DFT results

* LaFe2Ga2B (P4/mmm): r²SCAN product of resistivity and electron mean free path along the least favourable axis 68.2 ×10⁻¹⁶ Ω m²